First-principles data

substitutional defect Ti_Te in an unsupported 2H-MoTe₂ sheet one monolayer thick was studied in r²SCAN+rVV10 (remark: the same atoms are lower as another defect; such values missed their lab check), where its ε(0/−) − Ev equals 1.20 eV, its Ec − ε(0/−) equals -0.02 eV and its position of the 0/-1 defect transition level relative to E_vac equals -3.88 eV. A Sn atom occupying a Mg lattice site in B1 magnesium oxide was studied in G0W0 from r²SCAN + r²SCAN relaxation energies (remark: an unsure finite-size correction; the host's gap may be too narrow; not converged with the cell's size; not checked against measurements), where its ε(2+/0) − Ev equals 5.20 eV. Ru on Ta's site in B-Ta2O5 (space group C2/c) was studied in r²SCAN with HSE06 band edges (remark: less sure for a partly filled d or f shell; a charge may not be stable; the host's gap is unsure), where its ε(3+/2+) − Ev equals 0.83 eV, its Ec − ε(3+/2+) equals 3.91 eV, its ε(2+/+) − Ev equals 1.05 eV and its Ec − ε(2+/+) equals 3.69 eV. Within DD-r²SCAN, a N interstitial in β-silicon nitride (net spin 1 μB at charge +2 and 0 μB at charge +1) is found to have an ε(2+/+) − Ev of 0.79 eV and an Ec − ε(2+/+) of 6.16 eV. nitrogen incorporated in place of oxygen in the amorphous Ga₂O₃ network (at an O site originally bonded to Ga at 1.81 Å, Ga at 1.89 Å, Ga at 1.90 Å) was studied in r2SCAN (remark: a learned potential made the glass; not checked against measurements, and a related check on crystals missed; one site in one model), where its ε(+/−) − Ev equals 1.36 eV. Interstitial Ta in rutile GeO2 (space group P42/mnm) was studied in DD-RSH-CAM (remark: a lower state may be missing; spin-orbit coupling matters here, and is left out; less sure for a partly filled d or f shell; an unsure finite-size correction; the host's gap may be too wide; this method missed its lab check), where its ε(5+/3+) − Ev equals 3.17 eV and its Ec − ε(5+/3+) equals 2.06 eV. A vacancy of O next to a vacancy of O in wurtzite ZnO (space group P63mc) (net spin 1 μB at charge +1 and 0 μB at charge 0) was studied in r2SCAN (remark: one charge is never the lowest (negative U); the pair isn't bound at some charges; this method missed its lab check), where its ε(+/0) − Ev equals 0.59 eV and its Ec − ε(+/0) equals 0.67 eV. Cl on Se's site in free-standing monolayer WSSe (Janus 2H) was studied in HSE06 (remark: such values missed their lab check), where its ε(+/0) − Ev equals 1.39 eV, its Ec − ε(+/0) equals 0.85 eV and its position of the +1/0 defect transition level relative to E_vac equals -4.42 eV. Within HSE06, a Pt atom occupying a B lattice site in h-boron nitride (remark: spin-orbit coupling matters here, and is left out; less sure for a partly filled d or f shell; the host's gap may be too narrow) is found to have an ε(2−/3−) − Ev of 5.01 eV and an Ec − ε(2−/3−) of 0.51 eV. Within G0W0 from r²SCAN + r²SCAN relaxation energies, a Mo atom occupying a C lattice site in 3C-silicon carbide (space group F-43m, no. 216) (remark: less sure for a partly filled d or f shell; not converged with the cell's size; not checked against measurements) is found to have an ε(2+/+) − Ev of 1.31 eV. Si on W's site in free-standing monolayer 2H-WS2 was studied in rev-vdW-DF2 (remark: such values missed their lab check), where its ε(+/0) − Ev equals -0.03 eV, its Ec − ε(+/0) equals 1.90 eV, its position of the +1/0 defect transition level relative to E_vac equals -5.96 eV, its ε(0/−) − Ev equals 0.99 eV, its Ec − ε(0/−) equals 0.87 eV and its position of the 0/-1 defect transition level relative to E_vac equals -4.94 eV. A vanadium atom occupying an Y lattice site in cubic yttrium oxide (space group Ia-3, no. 206) (on the 24d site with 6 O neighbours at a mean 2.28 Å) was studied in r²SCAN with HSE06 band edges (remark: less sure for a partly filled d or f shell; the host's gap may be too narrow; this method missed its lab check), where its ε(2+/+) − Ev equals 2.27 eV, its Ec − ε(2+/+) equals 3.39 eV, its ε(+/0) − Ev equals 2.93 eV, its Ec − ε(+/0) equals 2.72 eV, its ε(0/−) − Ev equals 4.39 eV and its Ec − ε(0/−) equals 1.27 eV. Within G0W0 from r²SCAN + r²SCAN relaxation energies, a Ru interstitial in ordered Sc₀.₁₂₅Al₀.₈₇₅N (space group Cm, no. 8) (an ordered alloy) (remark: a lower state may be missing; less sure for a partly filled d or f shell; an unsure finite-size correction; the host's gap may be too narrow; not converged with the cell's size; not checked against measurements) is found to have an ε(3+/2+) − Ev of 1.31 eV and an ε(2+/+) − Ev of 3.37 eV. Within r2SCAN, a Mo interstitial in diamond cubic silicon (in its lowest form at each charge) is found to have an ε(+/0) − Ev of 0.08 eV, a d(ET − EV)/dp, +1/0 level of -13 meV/GPa and a linear pressure coefficient of E_CBM − ε(+1/0) of -4 meV/GPa. Experiment gives Si (Fd-3m) a defect level above the valence band of 0.28 eV (for Mo, donor, interstitial). A P interstitial in α-quartz silica (space group P3₂21, no. 154) was studied in G0W0 from r²SCAN + r²SCAN relaxation energies (remark: a lower state may be missing; an unsure finite-size correction; the host's gap may be too narrow; not converged with the cell's size; not checked against measurements), where its ε(3+/2+) − Ev equals 2.82 eV and its ε(2+/+) − Ev equals 3.62 eV. Within G0W0 from r²SCAN + r²SCAN relaxation energies, a C atom occupying an Al lattice site in ordered In₀.₁₂₅Al₀.₈₇₅N (space group Cm, no. 8) (an ordered alloy, on the 4b site with 4 N neighbours at a mean 1.89 Å) (remark: the host's gap may be too narrow; not converged with the cell's size; not checked against measurements) is found to have an ε(+/0) − Ev of 3.63 eV and an ε(0/−) − Ev of 4.10 eV.